According to r²SCAN+rVV10, ZrO2 with the monoclinic P21/c crystal structure (in-plane lattice fixed to the polar phase's (101) plane at -3% biaxial strain, most stable orientation of this phase) (remark: the monoclinic phase is strongly distorted) has an ECN of Zr of 6.3, a mean bond length at Zr sites of 2.122 Å, an ECN of O of 3.2 and a mean bond length at O sites of 2.126 Å.